Zn2CdHgTe3Se (Cm, #8) was studied in r2SCAN, where its electron effective mass equals 0.07 electron masses.
Within PBEsol, Mg2CdZn2Se5 (R3m, #160) is found to have an electron effective mass of 0.11 electron masses.
Within LDA, MgAg2GeSe4 (I-4, #82) (remark: doubtful: the gap is so narrow that the bands may be inverted) is found to have an electron effective mass of 0.05 electron masses.
Tl3GaS4 (I422, #97) was studied in r2SCAN, where its electron effective mass equals 0.30 electron masses.
Within MGGAC, CsKTe3 (Cmc21, #36) is found to have an electron effective mass of 0.46 electron masses.
AlInGa4SeS5 (Cm) was studied in rMS-RPBEl, where its electron effective mass equals 0.24 electron masses.
In2BP3 (I-4m2) was studied in r2SCAN (remark: doubtful), where its electron effective mass equals 0.26 electron masses.
LiAg3ZrSe4 (P-43m, #215) was studied in r2SCAN, where its electron effective mass equals 0.30 electron masses.
bismuth selenochloride (Pnma, #62) was studied in r2SCAN+D3(BJ), where its electron effective mass equals 0.38 electron masses.
Within HISS+SOC, Cs4BeP2 (R-3m) is found to have an electron effective mass of 0.35 electron masses.
Within PBEsol, SrAlInGe2O8 (P3) is found to have an electron effective mass of 0.42 electron masses.
MgGeN2 (P21/c) was studied in PBEsol, where its electron effective mass equals 0.25 electron masses.
Within LDA (VWN), CdGeBr4 (C2/m) is found to have an electron effective mass of 0.43 electron masses.
Within HLE16, C16N8H48BrCl3 (P1, #1) is found to have an electron effective mass of 1.42 electron masses.
CsRb3Pd2Se4 (Cm, #8) was studied in PBEsol, where its electron effective mass equals 0.66 electron masses.
Ba5Se4Te (Immm, #71) was studied in PBEsol (remark: doubtful), where its electron effective mass equals 0.40 electron masses.
Within mBJ, Mg6S4TeSe (P1, #1) is found to have an electron effective mass of 0.32 electron masses.
MnPd2O6 (P-31m, #162) was studied in HSE06, where its electron effective mass equals 0.74 electron masses.
ThOPo (P4/nmm) was studied in optPBE-vdW, where its electron effective mass equals 0.46 electron masses.
A free-standing 2D crystal of ScSCl (Pmmn, #59) (number of layers: 1) was studied in rev-vdW-DF2 (remark: doubtful), where its electron effective mass equals 1.09 electron masses.
Rb2Bi2O5 (P1, #1) was studied in r2SCAN (remark: doubtful: the cells may differ in a second way, such as a distortion that only some of them made, so their differences needn't come from the stated change), where its electron effective mass equals 1.63 electron masses.
Within r2SCAN+rVV10, MgMn2F6 (R-3, #148) is found to have an electron effective mass of 0.57 electron masses.
Li2Ba2ZrS5 (C2/m, #12) was studied in optB88-vdW, where its electron effective mass equals 0.53 electron masses.
PbGeO4 (Pnc2, #30) was studied in SCAN, where its electron effective mass equals 0.13 electron masses.
BaSr3Mg2S4Br4 (Amm2, #38) was studied in r2SCAN (remark: doubtful), where its electron effective mass equals 0.42 electron masses.
Within TM, CsMgBi (P4/nmm, #129) is found to have an electron effective mass of 0.28 electron masses.
Within mBJ, Cd3Zn5O8 (Pm) is found to have an electron effective mass of 0.31 electron masses.
Within r2SCAN, Y4Cu4O4Se3S (I4mm) is found to have an electron effective mass of 0.30 electron masses.
Ba5SrTa2N6 (Amm2, #38) was studied in HSE06, where its electron effective mass equals 0.52 electron masses.
Within mTASK, Tl5BiTe4 (C2/m, #12) is found to have an electron effective mass of 0.21 electron masses.
A free-standing 2D crystal of PbCdSn2S4 (Pm, #6) (N = 2 layers) was studied in rVV10 (remark: doubtful: the gap is so narrow that the bands may be inverted), where its electron effective mass equals 0.63 electron masses.
Mg2Zn3SSe4 (Imm2, #44) was studied in r2SCAN+D3(BJ), where its electron effective mass equals 0.18 electron masses.